Calculated properties

compound, symmetry, theory, remark, energy of mixing from Au3In and Ag3In in the I4/mmm structure [meV/atom]
Ag5AuIn2, "C222, orthorhombic", DFT-LDA, doubtful: it includes the strain energy of another functional's geometry, -14.71